According to HISS, the point defect Ir_Si in α-quartz SiO2 (P3221, No. 154) (M_tot = 2 μ_B at q = -3, M_tot = 1 μ_B at q = -4) (remark: the spin is unsure; an unsure charge correction; such values missed their lab check) has a PL band width W(0 K) for hole capture by the -4 state of 0.59 eV.
At the HISS level, the point defect Ti_i in β-Si3N4 (P63/m, No. 176) (M_tot = 2 μ_B at q = +2, M_tot = 3 μ_B at q = +1) (remark: such values missed their lab check) shows an emission linewidth at 0 K for electron capture by the +2 charge state of 0.54 eV and a PL band width W(0 K) for hole capture by the +1 state of 0.56 eV.
According to DFT (r2SCAN), the point defect Cu_i in monoclinic HfO2 (M_tot = 0 μ_B at q = +3, M_tot = 1 μ_B at q = +2) (remark: such values missed their lab check) has an emission linewidth at 0 K for electron capture by the +3 charge state of 0.54 eV.
According to DD-r2SCAN, the point defect Va_Si in 4H-SiC (P63mc, No. 186) (quasi-cubic (k) Si site, total magnetic moment 3 μB for q = -1 and 2 μB for q = -2, metastable configuration for q = -1) (remark: such values missed their lab check) has a PL band width W(0 K) for hole capture by the -2 state of 0.39 eV.
At the hybrid DFT (HSE06) level, Mn on Ga's site next to a vacancy of Ga in wurtzite GaN (P63mc) (net spin 4 μB at charge +1 and 5 μB at charge 0) (remark: the spin is unsure; a lower electronic state was found; such values missed their lab check) shows an emission linewidth at 0 K for electron capture by the +1 charge state of 0.53 eV.
At the DD-r2SCAN level, the point defect Sc_i in diamond cubic Si (Fd-3m, No. 227) (M_tot = 1 μ_B at q = +2, M_tot = 2 μ_B at q = +1) (remark: the spin is unsure; such values missed their lab check) shows an emission linewidth at 0 K for electron capture by the +2 charge state of 0.09 eV and a PL band width W(0 K) for hole capture by the +1 state of 0.10 eV.